DFT results

HCl adsorbate on F-modified α-cristobalite SiO₂(101) (F: 4.9 nm⁻²), intact molecule, surface coverage 0.61 nm^-2 by r2SCAN+rVV10 -> shortest nonbonded distance from adsorbate H to surface F 2.33 Å, largest change in Cl-H bond length on adsorption 0.005 Å
SiH3(NMe2) adsorbed on fluorinated anatase TiO2(101), with 5.2 terminal F and 5.2 bridging F per nm², intact molecule, surface coverage 0.86 nm^-2 by r2SCAN+rVV10 (remark: the gap nearly closes, so it's sensitive to the cell and method) -> shortest nonbonded distance from adsorbate H to surface F 2.31 Å, largest change in Si-N bond length on adsorption 0.031 Å, largest change in Si-H bond length on adsorption -0.017 Å
pyridine adsorbed on β-Si3N4(0001) with 6.0 F and 6.0 NH per nm², intact molecule, surface coverage 0.67 nm^-2 by r2SCAN+rVV10 -> shortest nonbonded distance from adsorbate H to surface F 2.29 Å
BMe3 adsorbed on fluorinated α-Al2O3(0001), with 15.3 bridging F per nm², intact molecule, surface coverage 0.73 nm^-2 by r2SCAN+rVV10 -> shortest nonbonded distance from adsorbate H to surface F 2.62 Å